Simulation summary

hydrolytic Si–Ge cleavage facilitated by aqueous F⁻ in a SiH2(GeH3)-GeH3 cluster representing SiGe (with 3 extra water molecules treated explicitly, 1 mol L⁻¹ etchant, direct pathway involving no adduct) was studied in LC-ωPBE-D3(BJ)/SMD//B3LYP-D4 (remark: this method missed its lab check; ωB97M-V's barriers for Ge and SiGe are far above those from measured etch rates), where its Gibbs energy barrier at 25 °C (largest rise from the reactants or any minimum reached first) equals 112.3 kJ/mol and its log10 of the Eyring rate per bond in s⁻¹ (25 °C, 1 mol/L of etchant) equals -6.9. Within CCSD(T)//PBE0-D3(BJ), the gas-phase reaction SiEt(NMe2)3 → Si(NMe2)3 + Et is found to have a bond dissociation enthalpy at 298 K of 369.4 kJ/mol. The reaction O-GaEt2* + H2O → O-GaEt(OH)* + C2H6 (co-reactant's ligand exchange; following O-H* + GaEt3 → O-GaEt2* + C2H6; the grafted Ga is bonded to one O and one OH of the surface) on SiO2(101) surface (α-cristobalite) bearing 4.9 OH/nm² as single silanols (1.63 nm² surface cell) was studied in rev-vdW-DF2//r²SCAN+rVV10 (remark: r2SCAN+rVV10 missed its lab check on barriers), where its activation barrier (from the adsorbed state) equals 1.10 eV, its transition-state energy (relative to the separated reactants) equals 0.31 eV and its reverse barrier (from the adsorbed products) equals 1.13 eV. Within scalar-relativistic r²SCAN, the isolated neutral Ti–Tl diatomic system (lowest electronic state found, positive when Tl carries the partial positive charge) is found to have a dipole moment (1.3 Å apart) of -0.93 D, a dipole moment (1.4 Å apart) of -1.46 D, a dipole moment (1.5 Å apart) of -1.60 D, a dipole moment (1.6 Å apart) of -1.48 D, a dipole moment (1.8 Å apart) of -1.82 D and a dipole moment (2 Å apart) of -1.71 D. Within DD-PBE0, Cl-doped amorphous In-Zn-O (one Cl_O, In:Zn = 5:1) (E_F at the conduction band edge, referenced to half the total energies of Cl2 and O2) (remark: a learned potential made the glass; not checked against measurements; the sites that gave a value needn't be typical; some sites trap no further electrons; some of its traps are shallow in r2SCAN, and may ionise in a larger cell) is found to have a standard deviation over sites of the formation energy (charge -1) of 0.55 eV. One Ar atom in a-C:H network whose H atomic fraction is 36% (represented by C96H54) (bottleneck in one amorphous cell, ringed by 21 C atoms, centred 1.32 Å from the closest atom of the unperturbed matrix, shortest contact d(Ar–H) = 2.17 Å) was studied in rev-vdW-DF2 on r²SCAN+rVV10 geometries (remark: not checked against measurements; the glass is a bond-switching model), where its barrier to permeation (highest point of the easiest path through the glass, relative to the free gas) equals 1.79 eV and its barrier to diffusion (highest point of the easiest path through the glass, relative to the lowest site) equals 2.10 eV. adsorbed TiF on the Al-terminated γ-TiAl(110) surface was studied in rev-vdW-DF2, where its shortest bond from adsorbate Ti to surface Ti equals 2.65 Å, its shortest bond from adsorbate Ti to surface Al equals 2.78 Å and its Ti-F bond length within the adsorbate equals 1.79 Å. Within HSE06, Pca21-phase ZrO2 doped with 3.12% La and 3.12% Al (cation-site basis) and containing 1.56% compensating O vacancies (O-site basis) (cell and ions relaxed to zero stress, single Zr30LaAlO63 SQS cell) (remark: not checked against measurements) is found to have a mean optical permittivity of 4.63. Within PBEsol on rescaled r²SCAN geometries, interstitial oxygen (O_{i}) diffusion in tantalum mononitride [P-6m2] (remark: not checked against measurements; a lower path may have been missed) is found to have a migration barrier for diffusion in three dimensions (without zero-point energy) of 4.44 eV and a migration barrier for diffusion in three dimensions (with zero-point energy from r2SCAN) of 4.38 eV. an extra molybdenum atom in H-free silicon oxycarbide glass containing 9% C (total charge +1, E_F halfway between the band edges, sample mean over cells with the metal at each cell's lowest-energy site) was studied in HSE06 on r²SCAN geometries (remark: not checked against measurements; the glass is a bond-switching model), where its solution energy (against a free Mo atom) equals -1.58 eV. Within rev-vdW-DF2, a SiH2 surface species on tetragonal MoSi2(110) with Mo and Si in the outermost layer is found to have a shortest bond from adsorbate Si to surface Si of 2.28 Å, a shortest bond from adsorbate Si to surface Mo of 2.61 Å, a shortest bond from adsorbate H to surface Mo of 1.84 Å and a longest Si-H bond length within the adsorbate of 1.80 Å. Within PBEsol ΔSCF on r²SCAN+rVV10 geometries, a surface Hf atom (bonded to 6 O, and to O of the adsorbate; 1.6 Å below the adsorbate-free surface's top heavy atom) beside the adsorbed product of the step O-SiMe2(NMe2)* + H2O → O-SiMe2(OH)* + HNMe2 (earlier: SiMe2(NMe2)2 binds at O-H and loses NMe2 as HNMe2) on hydroxylated m-HfO2(-111) with terminal and bridging OH coverages of 2.3 and 2.3 nm⁻² (at a coverage of 0.76/nm²) (remark: its lab check passed, but had no case like this; its calibration, in a metal, may not carry over; the product may have lower forms; less sure for a transition metal in a compound) is found to have a core-level Hf 4f7/2 binding energy (from the vacuum level of the adsorbate-free surface, calibrated to one measured line) of 21.20 eV. Within RPBE//r²SCAN+rVV10, the etch step (*N)SiF3 + COF2(g) → *N(COF) + SiF4(g) (COF2 breaking the last Si-N back bond; once the site has reacted with 2 HF) on a-Si3N4 slab carrying 4.3 F and 4.3 NH per nm² of surface (reacting Si initially has nearest neighbors F at 1.57, 1.58 and 1.58 Å and N at 1.67 Å and loses its bond to the one at 1.67 Å, 1.16 nm² cell) (remark: not checked against measurements; one patch of a glass that a learned potential made; one site of one small amorphous model; the surface is metastable, as it has a lower form) is found to have an adsorption energy before reaction (negative if bound) of 0.00 eV and a reaction energy (from the separated reactants to the separated products, at the best site found) of -1.08 eV. Within rev-vdW-DF2, the band of the Si-N stretch of N bonded to two C and Si (mixed with the motion of the slab's own bonds; one mode per cell) at the reacting site after the step Si-H* + Hf(NEtMe)4 → Si-NEtMe* + HfH(NEtMe)3 on Si(100)-(2×1)-H phase with all dimers doubly occupied as H–Si–Si–H (cell area 1.2 nm²) (remark: the product may have lower forms) is found to have a mean length of the stretching bonds of 1.745 Å. Within PBEsol, wz-Al0.83Sc0.17N with a cation-site In concentration of 16.7% (cell and ions relaxed to zero stress, single Al32Sc8In8N48 SQS cell) (remark: the same calculation in r2SCAN+rVV10 missed its lab check) is found to have an optical permittivity perpendicular to c of 5.42 and an optical permittivity along c of 5.68. Within a collision-limit estimate on ωB97M(2)//PBE0-D3(BJ), the gas-phase reaction Ru(PhEt)(C4H6) → Ru(PhEt) + butadiene (C4H6: butadiene, PhEt: ethylbenzene) (remark: not checked against measurements; far from the other functionals) is found to have a log10 of an upper bound on the high-pressure rate constant in s⁻¹ (200 °C) of -23.0, a log10 of an upper bound on the high-pressure rate constant in s⁻¹ (300 °C) of -15.3 and a log10 of an upper bound on the high-pressure rate constant in s⁻¹ (400 °C) of -9.9. The O_{As}–Si_{Al} center in aluminium arsenide (charge +1, C3v symmetry, local vibrational mode: the 3rd highest of 5, in a phonon gap) was studied in RPBE at r²SCAN's lattice (remark: its lab check passed, but had no case like this), where its harmonic wavenumber (64-site cell, one k-point) equals 268 cm-1. Within PBEsol + Boltzmann transport with a constant mean free path, LuPd2Ge [Pnma] (r2SCAN-relaxed structure, c < b < a) (remark: not checked against measurements) is found to have a transverse orbital magnetoresistance Δρ/ρ (averaged over three axes, with field times mean free path at 100 T nm) of 2.7 %, a transverse orbital magnetoresistance Δρ/ρ (averaged over three axes, with field times mean free path at 1000 T nm) of 68 %, a longitudinal orbital magnetoresistance Δρ/ρ (averaged over three axes, with field times mean free path at 100 T nm) of 1.3 % and a longitudinal orbital magnetoresistance Δρ/ρ (averaged over three axes, with field times mean free path at 1000 T nm) of 22 %. Within r2SCAN, a Ga atom (bonded to 4 O and 1 H; to 4 O without the defect; 1.78 Å from the defect) at an O vacancy holding one H (charge -1; as H on metal; the missing O was bonded to 2 Ga and 1 Zn; nearest metals In at 1.8 Å, Zn at 2.1 Å, Ga at 2.7 Å, In at 3.0 Å and Ga at 3.1 Å) in amorphous indium gallium zinc oxide with an atomic ratio of In:Ga:Zn = 1:1:2 (remark: not checked against measurements; a learned potential made the glass; it may ionize in a larger cell; metals trap two of the electrons, and in HSE06 such forms are almost never as stable as charge +1; without the cell's charged background, about 0.2 eV higher per unit of positive charge; with the core hole its sign may differ) is found to have an initial-state Ga 1s binding-energy shift (relative to its element's mean in the defect-free film) of 0.30 eV and an initial-state Ga 1s binding-energy shift (relative to the same atom without the defect) of 0.11 eV. Within rev-vdW-DF2//r²SCAN+rVV10, amorphous Al2O3 with F (rearranged, 0.9 HF adsorbed per nm²) (1.11 nm² surface cell) (remark: a rebuilt layer, which a real surface needn't reach; one patch of a glass that a learned potential made) is found to have a shift of the vacuum level from the unmodified surface (against the potential deep in the slab) of 0.03 eV. Within PBEsol on r²SCAN+rVV10 geometries, a shorted capacitor of wurtzite GaN (0001) between Zr-ended ZrN(111) electrodes (8 cation planes thick, rock-salt ZrN strained to fit the film, abrupt single-domain model) (remark: the same calculation in r2SCAN+rVV10 missed its lab check; carriers spilled into the film in r2SCAN+rVV10, so barriers and fields reflect a pinned band edge, not the interface; includes any change in the interface's bonding) is found to have a change in the electron barrier on polarization switching (pointing away from the electrode minus toward it) of -1.48 eV. N2O adsorbed on Cu(111) was studied in rev-vdW-DF2, where its N-N bond length within the adsorbate equals 1.14 Å and its N-O bond length within the adsorbate equals 1.19 Å. Si0.5Ge0.5(100)-(2×1) with H-capped dimers (one H per dimer atom) and adsorbed SiI4 (non-dissociative adsorption, θ = 0.82 nm⁻²) was studied in ωB97M-V//r²SCAN+rVV10 (remark: not checked against measurements; one random arrangement of the alloy), where its adsorption energy (negative if bound) equals -0.63 eV. the isolated neutral Co–Pt diatomic system (lowest-lying state found, measured from the free-atom dissociation limit) was studied in scalar-relativistic Hartree-Fock (remark: not checked against measurements), where its interaction energy (0.35 Å apart) equals 7511.6 eV, its interaction energy (0.4 Å apart) equals 5080.8 eV, its interaction energy (0.45 Å apart) equals 3561.6 eV, its interaction energy (0.5 Å apart) equals 2564.5 eV, its interaction energy (0.6 Å apart) equals 1372.8 eV and its interaction energy (0.7 Å apart) equals 745.5 eV.